Computed values

cubic Ti2CrIr (#225), Ag at the Ir position, sublattice concentration 1/8 by GGA-PBEsol => N(E) within ~0.4 eV of EF 0.898 states/eV per atom, spin polarization near the Fermi level -29.13 %, net magnetic moment of the simulation cell (spin only) 3.819 μB, largest atomic spin magnetic moment 0.701 μB
HfTi2AlN (Cmcm), neutral Hf vacancy, 30-atom cell by r²SCAN => N(E) within ~0.4 eV of EF 0.604 states/eV per atom
tetragonal NiSiP2 (#115), neutral Ni-site vacancy, calculated in a cell of 32 atoms by HISS => N(E) within ~0.4 eV of EF 0.250 states/eV per atom
Cu3Au-type Pt3In by HISS => N(E) within ~0.4 eV of EF 0.538 states/eV per atom
LaCu2Bi2S2O4 (I4/mmm), neutral Cu-on-S antisite, 33-atom cell by HISS => N(E) within ~0.4 eV of EF 0.179 states/eV per atom
orthorhombic MgZr2N3 (#62) by r²SCAN => N(E) within ~0.4 eV of EF 0.164 states/eV per atom
trigonal Ta4MoSi3C8 (#156), B at the C position (site 4 of 8), sublattice concentration 1/24 by r2SCAN+D3(BJ) => N(E) within ~0.4 eV of EF 0.387 states/eV per atom
Gd3Ag3Si2Ge (P-62m) by r²SCAN => N(E) within ~0.4 eV of EF 0.192 states/eV per atom, spin polarization near the Fermi level 4.01 %, Voigt–Reuss–Hill shear modulus 53.17 GPa, Hill Young's modulus EH 133.0 GPa, elastic stiffness c11 145.5 GPa, elastic stiffness c12 47.17 GPa
monoclinic TiSnPt2Se8 (#12), neutral Se-site vacancy (site 4 of 4), calculated in a cell of 24 atoms by HSE => N(E) within ~0.4 eV of EF 0.168 states/eV per atom
tetragonal Ti2TaSn (#131), neutral Ta-site vacancy, calculated in a cell of 32 atoms by vdW-DF2 => N(E) within ~0.4 eV of EF 1.373 states/eV per atom
rhombohedral Mg4Au3Cu (#166), neutral Cu-site vacancy, calculated in a cell of 32 atoms by HSE => N(E) within ~0.4 eV of EF 0.244 states/eV per atom
trigonal Ba3ScBi2O9 (#164), neutral Sc-on-Ba antisite defect (site 2 of 2), calculated in a cell of 30 atoms by MS-PBEl => N(E) within ~0.4 eV of EF 0.057 states/eV per atom
orthorhombic Pd14ZnAs (#38), neutral Pd-site vacancy (site 6 of 7), calculated in a cell of 32 atoms by r²SCAN => N(E) within ~0.4 eV of EF 1.062 states/eV per atom
tetragonal Sc2ZrGa2 (#127) by MS1 => N(E) within ~0.4 eV of EF 1.069 states/eV per atom
tetragonal CaSc2In9 (#123), neutral interstitial H atom, calculated in a cell of 24 atoms by r2SCAN+D3(BJ)-ATM => N(E) within ~0.4 eV of EF 0.413 states/eV per atom
rhombohedral Al4Hf2ZrC6 (#166), neutral Zr-on-Hf antisite defect, calculated in a cell of 52 atoms by GGA-PBEsol (remark: doubtful) => N(E) within ~0.4 eV of EF 0.139 states/eV per atom